Q: What does DFT-r2SCAN give for the H-Ge pair (H$_{i}$–Ge$_{Si}$) in α-quartz silicon(IV) oxide (charge +1, C1 symmetry, local vibrational mode: the highest of 2, mainly a stretch of O-H) (remark: rough, as the stretch pulls hard on its neighbours)?
A: The harmonic wavenumber is 3233 cm-1, the harmonic wavenumber (72-site cell, one k-point) is 3381 cm-1, the harmonic wavenumber (D in place of the defect's H) is 2359 cm-1 and the harmonic wavenumber (¹⁸O in place of ¹⁶O at an O 0.99 Å from the defect's H) is 3222 cm-1.

Task: estimate the DFT-PBEsol result for the band of the rock of SiH3 bonded to Ge (2 modes per cell) at the reacting site after the step SiH3CH3(g) → SiH3* + CH3* (at neighbouring atoms of two dimers in one row (bare Ge and bare Ge)) on otherwise H-covered Si(001)-2×1 (2.4 nm² cell) (remark: the product may have lower forms).
Answer: harmonic wavenumber (intensity-weighted mean) 480 cm-1